Computed values

Task: estimate the ωB97M-V/C-PCM//B3LYP-D4 result for H3O⁺-assisted hydrolysis of Si(NH2)3–N(CH3)SiH3 (a cluster mimicking SiCN) at the Si–N bond in water (microsolvated by 3 extra waters, 1 mol/L etchant, associative route) (remark: this method missed its lab check).
Answer: relative Gibbs energy of the pre-reactive complex (25 °C, separated reactants as zero) -29.9 kJ/mol, G(TS1) − G(separated reactants) for Si–O formation at 25 °C -11.2 kJ/mol, free energy of intermediate 1 (adduct) at 25 °C with respect to the separated reactants -24.3 kJ/mol, free energy of the hydrogen-transfer transition state TS2 with respect to the isolated reactants at 25 °C 7.9 kJ/mol, ΔG of the second intermediate vs. separated reactants (adduct, 25 °C) -0.4 kJ/mol and free energy of the third transition state (2 hydrogen transfers) relative to the isolated reactants at 25 °C 7.4 kJ/mol

Q: What does DD-RSH-CAM give for an interstitial tungsten atom in AlN (remark: a lower state may be missing; the guest may have taken a host atom's site; spin-orbit coupling matters here, and is left out; less sure for a partly filled d or f shell; this method missed its lab check)?
A: The (5+/4+) thermodynamic transition level above the valence band edge is 0.90 eV, the (5+/4+) thermodynamic transition level below the conduction band edge is 5.50 eV, the (4+/3+) thermodynamic transition level above the valence band edge is 1.52 eV and the (4+/3+) thermodynamic transition level below the conduction band edge is 4.87 eV.

Task: estimate the harmonic transition-state theory on rev-vdW-DF2 result for the reaction Al(C2H5)3* + TiI4* → Al(C2H5)3I* + TiI3* on Al-terminated γ-TiAl(110) (remark: this method missed its lab check on barriers; only an estimate, as no saddle converged).
Answer: log10(k_rev/s⁻¹) at 300 °C, per site at unit coverages 1.1

Q: What does r2SCAN+rVV10//rev-vdW-DF2 give for the RuO(OH) + H → RuO + H2O reaction with all species adsorbed on Ru(10-15) (remark: the same calculation in rev-vdW-DF2 missed its lab check)?
A: The transition-state energy relative to the separately adsorbed reactants is 1.66 eV.

Task: estimate the r2SCAN+rVV10 result for initially bare amorphous InGaZnO4, after replacing 6.0 O per nm² by 2 F each (1.16 nm² cell) (remark: from a provisional projection; one patch of a glass that a learned potential made).
Answer: pre-modification mean ICOHP of the back bonds to O that survive, at surface In that becomes bonded to 1 added F -4.28 eV and ICOHP_avg,after of retained In–O back bonds for surface In coordinated by 1 added F -4.43 eV

Task: estimate the HSE06 on r2SCAN geometries result for ZnO (P63mc) (hexagonal wurtzite, shear plane (10-11), shear direction [-12-10], cell otherwise free to deform) (remark: the same calculation in r2SCAN missed its lab check).
Answer: estimated ideal shear strength (ISS) at the peak strain from r2SCAN 9.09 GPa

Q: What does rev-vdW-DF2 on r2SCAN+rVV10 geometries give for the reaction La-O + HF → La-F + H-O of one molecule with one La-O bond in non-crystalline La2O3 (single site chosen for a low-energy TS and product: bond length 2.39 Å, La under attack bound to 6 O, departing O bound to 3 La with angles of 105° and 106° to that bond) (remark: the same calculation in r2SCAN+rVV10 missed its lab check on reaction energies; a learned potential made the glass; other bonds change too; the search is unsure in glasses with a metal; the molecule falls apart with no barrier; the attacked bond doesn't fully break)?
A: The net reaction energy E_rxn (reference: molecule in vacuum and empty glass matrix, negative values favorable) is -2.91 eV.

Task: estimate the one-shot HSE06 on r2SCAN+rVV10 orbitals and geometries result for a substrate-free HfO2 film 10 cation layers thick, cut parallel to the (-101) plane of the monoclinic P21/c crystal (adsorbate-free) (remark: not checked against measurements; the k-mesh can miss a band edge).
Answer: mean electron affinity χ of the two faces, referenced to the bulk conduction band minimum 1.98 eV

Q: What does HSE06 ΔSCF on r2SCAN geometries give for an O atom (neighbours In at 2.05 Å (which has 5 O), In at 2.09 Å (5 O), In at 2.17 Å (6 O); 2.53 Å from the defect) at an O vacancy holding one H (charge +1; as H on metal; the missing O was bonded to 4 In; nearest metals In at 2.1 Å, In at 2.2 Å, In at 2.2 Å, In at 2.4 Å and Zn at 3.5 Å) in amorphous In-Zn mixed oxide with a molar In-to-Zn ratio of 1:1 (remark: not checked against measurements; a learned potential made the glass; without the cell's charged background, about 0.2 eV higher per unit of positive charge)?
A: The oxygen 1s core-level binding energy minus its mean value in the film without defects is -0.02 eV.

Q: What does HSE06 ΔSCF on r2SCAN geometries give for an In atom (with a share of the trapped electrons; neighbours O at 2.13, 2.21, 2.29 and 2.49 Å; nearest metal In at 2.88 Å; 2.21 Å from the defect) at an O vacancy (charge 0; the missing O was bonded to 3 In and 1 Ga; nearest metals In at 1.9 Å, In at 2.2 Å, In at 2.5 Å, Ga at 3.1 Å and Ga at 3.5 Å) in amorphous In-Ga mixed oxide with a molar In-to-Ga ratio of 3:1 (remark: not checked against measurements; a learned potential made the glass; it may ionize in a larger cell; includes a lasting rearrangement of the glass)?
A: The indium 3d core-level binding energy minus its mean value in the film without defects is -0.52 eV.

Task: estimate the r2SCAN + defect scattering theory result for a lead substitutional in Nb (Im-3m).
Answer: dilute-limit defect resistivity per at.% 5.85 μΩ cm per at.%

Task: estimate the HSE06 result for an O vacancy near the interface of SiO2 on the polar faces of 4H-SiC (0.7 Å into the amorphous SiO2 from interface 2, the C face, (000-1), of 4H-SiC against SiO2, at a site bonded to 1 C + 1 Si) (remark: one site in one model; this method missed its lab check).
Answer: isotropic Si-29 hyperfine coupling constant of the atom with the largest spin density, charge state -1 -1210.4 MHz

Q: What does harmonic transition-state theory on optB88-vdW//rev-vdW-DF2 give for N(CH3)3* → CH3N(CH2)CH3* + H* on Rh(111) (remark: the same calculation in rev-vdW-DF2 missed its lab check on barriers)?
A: The log10 k_fwd (s⁻¹) at 200 °C is 5.6, the log10 k_fwd (s⁻¹) at 300 °C is 6.8, the log10 k_fwd (s⁻¹) at 400 °C is 7.7, the log10(k_rev/s⁻¹) at 300 °C, per site at unit coverages is 5.4 and the log10 γ at 300 °C, γ = reaction probability per gas-surface collision is 0.0.

Task: estimate the RPBE on rescaled r2SCAN geometries result for the F-F pair (F off-centre on a vacant Al site) in Al (Fm-3m) (108-atom host supercell) (remark: not checked against measurements; takes r2SCAN's k-mesh correction, which is too large for this functional; may include binding to the vacancy beside F; the two sharing one site, which wasn't tried, may be lower; the interaction reaches far, so further shells and periodic images may matter; only an order of magnitude, with no vibrational entropy).
Answer: log10 of the equilibrium association constant K = [XY]/([X][Y]) in dilute solution at 100 °C (pair and free-solute concentrations per host atom) 12.8 and log10 of the equilibrium association constant K = [XY]/([X][Y]) in dilute solution at 400 °C (pair and free-solute concentrations per host atom) 6.7

Q: What does B2GP-PLYP-D3(BJ)//ωB97X-D3(BJ) give for gaseous Ti(NH2)2(NMe2)2 (name: diamidobis(dimethylamido)titanium) (remark: not checked against measurements)?
A: The vertical ionization energy is 7.77 eV, the IE_ad is 6.94 eV, the adiabatic EA is 0.09 eV and the anion VDE is 0.60 eV.

Task: estimate the PBEsol on r2SCAN geometries result for interstitially incorporated Na in amorphous ZrSiO4 (Fermi level at the middle of the band gap) (remark: not checked against measurements; a learned potential made the glass).
Answer: energetically favored charge state 1 e